Calculated properties

C14H10N4O6 [P21/c] / r2SCAN+rVV10 / ΔH_f: -0.16 eV/atom
Y₃Pd [Cmcm, orthorhombic] / DFT-r2SCAN / ΔH_f: -0.46 eV/atom
AgSn₄Se₆ [Cm, monoclinic] / r2SCAN+rVV10 / ΔH_f: -0.32 eV/atom
SrPtGe₃ [I4mm, tetragonal] / DFT-r2SCAN / ΔH_f: -0.66 eV/atom
V₅Mo₆Al [Cmmm, orthorhombic] / DFT-r2SCAN / ΔH_f: -0.10 eV/atom
Mg₃Au₆In [P2₁/m, monoclinic] / DFT-r2SCAN / ΔH_f: -0.44 eV/atom
Cu2InSe2S [Cc] / DFT-r2SCAN / ΔH_f: -0.47 eV/atom
CsCu₂F₇ [C2/c, monoclinic] / DFT-r2SCAN / ΔH_f: -1.92 eV/atom
MgCdS₂ [R3̄m, rhombohedral] / DFT-r2SCAN / ΔH_f: -1.18 eV/atom
RbBeCmF6 [P21/m] / DFT-r2SCAN / ΔH_f: -3.78 eV/atom
TiTc₄Al [Cmmm, orthorhombic] / DFT-r2SCAN / ΔH_f: -0.49 eV/atom
Cs₂Tl₂CaCl₆ [C2/m, monoclinic] / r2SCAN+rVV10 / ΔH_f: -2.02 eV/atom
Np(PO₄)F [P2₁/c, monoclinic] / DFT-r2SCAN / ΔH_f: -3.16 eV/atom
La₄RhIrTe₂ [P2/m, monoclinic] / r2SCAN+rVV10 / ΔH_f: -1.27 eV/atom
LaRhAs [P6₃/mmc, hexagonal] / DFT-r2SCAN / ΔH_f: -1.26 eV/atom
LaMn₂Si₃ [Cmcm, orthorhombic] / DFT-r2SCAN / ΔH_f: -0.48 eV/atom